crystal & system & method & remark & result \\
\hline
hydroxylated monoclinic HfO$_2$ (001) facet with 7.6 μ-OH groups per nm² & C atom (in C2H3O2; bonded to 3 H and C) of reacted acetic acid (split into C2H3O2 (on Hf) and H (on O)), adsorption density 0.95 nm⁻² & r²SCAN ΔSCF on r²SCAN+rVV10 geometries & not checked against measurements; other products may be lower & core-level C 1s binding-energy shift (relative to C bonded to 3 H and C in gaseous AcOH) -1.40 eV; initial-state part of the C 1s shift (relative to C bonded to 3 H and C in gaseous AcOH) -0.21 eV; final-state (screening) part of the C 1s shift (relative to C bonded to 3 H and C in gaseous AcOH) -1.19 eV \\
hydroxylated α-Al2O3(0001), with 15.3 bridging OH per nm² & C atom (in C6H16HfN2; bonded to 3 H and C; one of 2 alike) of the adsorbed product of the step O-H* + O-Hf(NEtMe)3* → (O)2Hf(NEtMe)2* + HNEtMe (earlier: Hf(NEtMe)4 binds at O-H and loses NEtMe as HNEtMe), coverage 0.73 per nm² & PBEsol ΔSCF on r²SCAN+rVV10 geometries & not checked against measurements; the product may have lower forms & core-level C 1s binding-energy shift (relative to C bonded to 3 H and C in gaseous Hf(NEtMe)4) -1.22 eV \\
Ru(0001) with a quarter monolayer of atomic oxygen adsorbed at hcp hollows in a (2×2) arrangement & C atom (bonded to 3 H and C) of intact adsorbed BuNH2, adsorption density 0.99 nm⁻² & PBEsol ΔSCF on r²SCAN+rVV10 geometries & not checked against measurements; the hole is probably overscreened in this small cell & core-level C 1s binding-energy shift (relative to C bonded to 3 H and C in gaseous BuNH2, after adding the adsorbate-free surface's work function) -0.73 eV \\
bare Co(0001) & C atom (bonded to H and 2 C; one of 3 alike) of intact adsorbed benzene, coverage 1.19 per nm² & RPBE ΔSCF on r²SCAN+rVV10 geometries & not checked against measurements & core-level C 1s binding-energy shift (relative to C bonded to H and 2 C in gaseous C6H6, after adding the adsorbate-free surface's work function) -0.82 eV \\